First-principles data

bare Mo(110) versus amorphous SiO2 with 4.1 OH per nm², initial uptake of tricarbonyl(trimethylenemethane)ruthenium after the inhibitor ethanol (100 Pa; a full layer wherever it stays), precursor at 10 Pa / transition-state theory on r2SCAN+rVV10 (no better than guessing on published processes) (remark: this method missed its lab check on sticking probabilities; first steps on ideal surfaces, not a film's selectivity; one patch of a glass that a learned potential made; the reference surface relaxed to a lower form; the slab has a lower form; this approach missed its lab check on selectivity; uptake on Mo(110) is rough) / log10 of the uptake rate on Mo(110) over that on SiO2 (150 °C) 3.1